Computed values

crystal, symmetry, system, functional, remark, result
lutetium yttrium fluoride (LuYF6), P-6, -, HSE06, -, computed smallest direct gap 10.70 eV
rubidium thulium oxide (RbTmO2), R-3m, -, HSE06, 4f levels left out, computed smallest direct gap 5.36 eV
SrBe2F6, P2, -, HSE06, -, computed smallest direct gap 9.85 eV; theoretical density 3.16 g/cm^3
MnCl2·2H2O, C2/m, -, r2SCAN+U+rVV10, -, computed smallest direct gap 4.53 eV
GaVF3, R3m, -, r2SCAN+U, -, computed smallest direct gap 1.76 eV
T-lanthanum cuprate, I4/mmm, -, r2SCAN, -, computed smallest direct gap 0.98 eV
Ca4As2O, I4/mmm, -, r2SCAN+rVV10, -, computed smallest direct gap 1.89 eV
calcium nickel oxide (CaNiO3), R-3, non-spin-polarized, r2SCAN, -, computed smallest direct gap 1.47 eV